First-principles data

compound; system; functional; remark; result
wurtzite ZnO(101̄0) bearing 11.9 F per nm² after fluorination; "C atom (in CH3; bonded to 3 H, and to Zn of the surface) of reacted GaMe3 (split into C2H6Ga (on F and O) and CH3 (on Zn)), surface coverage 0.75 nm⁻²"; HSE06 ΔSCF on r2SCAN+rVV10 geometries; "its lab check passed, but had no case like this; the surface is metastable, as it has a lower form; other products may be lower"; core-level C 1s binding energy (from the vacuum level of the adsorbate-free surface, calibrated to one measured line) 289.94 eV
amorphous InGaZnO4 with 6.9 OH per nm²; "C atom (in C4H13N2OZr; bonded to 3 H and N; one of 4 alike) of the adsorbed product of the step O-Zr(NMe2)3* + H2O → O-Zr(NMe2)2(OH)* + HNMe2 (earlier: Zr(NMe2)4 binds at O-H and loses NMe2 as HNMe2), coverage 0.86 per nm²"; HSE06 ΔSCF on r2SCAN+rVV10 geometries; "its lab check passed, but had no case like this; one small patch, and a learned potential made the glass; the surface is metastable, as it has a lower form; the product may have lower forms"; core-level C 1s binding energy (from the vacuum level of the adsorbate-free surface, calibrated to one measured line) 290.64 eV
TiN(111) slab capped by a complete layer of NH in place of the next N plane; "C atom (bonded to 3 F and C; C-F 1.34 to 1.37 Å, C-C 1.49 Å) of intact adsorbed hexafluoroacetylacetone (enol), surface coverage 1.08 nm⁻²"; PBEsol ΔSCF on r2SCAN+rVV10 geometries; "its lab check passed, but had no case like this; an idealized termination; a bond of the surface opens"; core-level C 1s binding energy (from the Fermi level, calibrated to one measured line) 292.14 eV
a-Al₂O₃ (7.2 OH/nm²); C atom (bonded to 2 H and 2 C) of intact adsorbed (3-aminopropyl)triethoxysilane, surface coverage 0.45 nm⁻²; PBEsol ΔSCF on r2SCAN+rVV10 geometries; "its lab check passed, but had no case like this; one small patch, and a learned potential made the glass; the surface is metastable, as it has a lower form"; core-level C 1s binding energy (from the vacuum level of the adsorbate-free surface, calibrated to one measured line) 290.26 eV
Ru(0001) with one fcc-bound H atom per top-layer Ru atom; "C atom (in a molecule with no bond to the surface; bonded to 3 H and C; one of 2 alike) of intact adsorbed Ru(EtCp)2, surface coverage 0.99 nm⁻²"; RPBE ΔSCF on r2SCAN+rVV10 geometries; its lab check passed, but had no case like this; core-level C 1s binding energy (from the Fermi level, calibrated to one measured line) 284.26 eV
unfunctionalized (0001) face of hexagonal La₂O₃; C atom (bonded to 2 H, C and S) of intact adsorbed EtSH, surface coverage 0.83 nm⁻²; HSE06 ΔSCF on r2SCAN+rVV10 geometries; "its lab check passed, but had no case like this; at best metastable, as a reacted form is lower; a little less sure, as it converged slowly"; core-level C 1s binding energy (from the vacuum level of the adsorbate-free surface, calibrated to one measured line) 290.71 eV
a-Si₃N₄ with 4.3 NH₂ sites and 4.3 NH sites per nm² of surface; "C atom (in a molecule with no bond to the surface; bonded to 3 H and C; one of 2 alike) of intact adsorbed iPrOH, surface coverage 0.86 nm⁻²"; PBEsol ΔSCF on r2SCAN+rVV10 geometries; "its lab check passed, but had no case like this; one small patch, and a learned potential made the glass; the surface is metastable, as it has a lower form"; core-level C 1s binding energy (from the vacuum level of the adsorbate-free surface, calibrated to one measured line) 289.13 eV
clean GaAs(110) surface; "C atom (bonded to 3 H and N; C-N 1.47 Å; one of 2 alike) of intact adsorbed Sn(NMe2)4, surface coverage 0.74 nm⁻²"; PBEsol ΔSCF on r2SCAN+rVV10 geometries; "its lab check passed, but had no case like this; partly dissociated, with a bond stretched by over 18%"; core-level C 1s binding energy (from the vacuum level of the adsorbate-free surface, calibrated to one measured line) 290.03 eV
fluorine-passivated Si(100)-2×1 surface with a single F on every dimer atom; "C atom (in C8H24N4Zr; bonded to 3 H and N; one of 8 alike) of reacted Zr(NMe2)4 (split into C4H12F2N2Zr (with F2 from the slab, with no bond to the surface) and 2 × C2H6N (on Si)), surface coverage 0.85 nm⁻²"; r2SCAN ΔSCF on r2SCAN+rVV10 geometries; "its lab check passed, but had no case like this; other products may be lower"; core-level C 1s binding energy (from the vacuum level of the adsorbate-free surface, calibrated to one measured line) 291.01 eV
uncovered (110) face of tungsten; "C atom (in C2H5N; bonded to 2 H and N, and to 2 W of the surface) of the adsorbed product of the step NMe2* → MeN=CH2* + H* (earlier: NMe2 is adsorbed alone), surface coverage 0.88 nm⁻²"; PBEsol ΔSCF on r2SCAN+rVV10 geometries; "its lab check passed, but had no case like this; the product may have lower forms"; core-level C 1s binding energy (from the Fermi level, calibrated to one measured line) 285.24 eV
bare Ta(110); "C atom (in C5MoO5; bonded to O and Mo, and to 3 Ta of the surface; one of 3 alike) of the adsorbed product of the step Mo(CO)6 → Mo(CO)5* + CO*, coverage 0.81 per nm²"; PBEsol ΔSCF on r2SCAN+rVV10 geometries; "its lab check passed, but had no case like this; the product may have lower forms"; core-level C 1s binding energy (from the Fermi level, calibrated to one measured line) 284.65 eV
(1̄11) face of monoclinic-phase HfO₂ hydroxylated to 2.3 terminal and 2.3 bridging OH nm⁻² with 2.3 coadsorbed H₂O nm⁻²; "C atom (in C2H6Al; bonded to 3 H and Al; C-Al 1.96 Å) of the adsorbed product of the step O-H* + AlMe3 → O-AlMe2* + CH4, surface coverage 0.76 nm⁻²"; HSE06 ΔSCF on r2SCAN+rVV10 geometries; "its lab check passed, but had no case like this; the product may have lower forms"; core-level C 1s binding energy (from the vacuum level of the adsorbate-free surface, calibrated to one measured line) 288.09 eV